DFT results

## V4AgAuS8 (Cm)
DFT (r2SCAN) results
average distance from Au to its 2 nearest neighbors: 2.312 Å
average distance from Ag to its 2 nearest neighbors: 2.337 Å

## Ag3AuAl4O8 (Imm2)
DFT (r2SCAN) results
average distance from Au to its 2 nearest neighbors: 2.086 Å

## K3AgAu2As2 (C2/m)
hybrid DFT (HSE06) results
average distance from Au to its 2 nearest neighbors: 2.506 Å
average distance from Ag to its 2 nearest neighbors: 2.555 Å